LDA run on cubic V2WMo (Fm-3m), pressure: 3 GPa finished: density of states within about 0.2 eV of the Fermi level = 0.643 states/eV per atom, mean Fermi velocity = 6.865 10⁵ m/s
LDA run on tetragonal TiSnO4 (I-4m2), biaxial ε∥ = +1.5%, (001) plane finished: volume = 12 Å³ per atom
HSE06 run on rhombohedral AgNO3 (R-3c) (remark: without LO-TO splitting) finished: highest zone-center phonon = 1405 cm⁻¹
HSE06 run on La2Ni2AsP (Amm2) finished: volume = 20 Å³ per atom
MACE-MPA-0 (machine-learned potential) run on tetragonal Nb2Hf2GeSi (P4mm), using the Nb2Ti2GeSi cell parameters finished: lowest optical phonon at the zone centre (negative if imaginary) = 109.2 cm⁻¹
r²SCAN+D3(BJ)-ATM run on cubic Ti3Rh (Pm-3n) finished: calculated band gap = 0.0 eV
PBEsol run on rhombohedral NaOsF6 (R-3) (remark: doubtful) finished: electron effective mass = 6.18 electron masses
r2SCAN run on ZrCuAl (P63/mmc) finished: density = 5.984 g/cm³, mean distance to the nearest neighbour = 2.613 Å, lattice constant a = 4.246 Å, lattice constant c = 6.461 Å, mean distance from the Zr site to its 14 nearest neighbours = 2.978 Å
WC run on trigonal YHf2N3 (P-3m1), -1% axial strain in the [0001] direction finished: density of states within about 0.2 eV of the Fermi level = 0.251 states/eV per atom
GLLB-SC run on cubic BeHg3S4 (P-43m) finished: hole mass (harmonic mean over directions) = 0.940 m_e
PBE0-1/3+SOC run on monoclinic CdZn3W4O16 (P2) finished: calculated band gap = 5.9 eV
r²SCAN+D3(BJ) run on cubic Y4O (Pm-3m) finished: formation energy = -1.2 eV per atom
SevenNet-l3i5 (machine-learned potential) run on Rb2Pd3Se4 (Fmmm) finished: volume = 29 Å³ per atom
r2SCAN run on hexagonal IrC (P6_3/mmc), using the IrB cell parameters finished: lowest optical phonon at the zone centre (negative if imaginary) = -839.0 cm⁻¹
r²SCAN+rVV10 run on Zn2HfO4 (Fd-3m) finished: volume = 11 Å³ per atom
r2SCAN run on orthorhombic Sc2SnO5 (Cmc2_1) finished: lowest optical phonon at the zone centre (negative if imaginary) = -127.2 cm⁻¹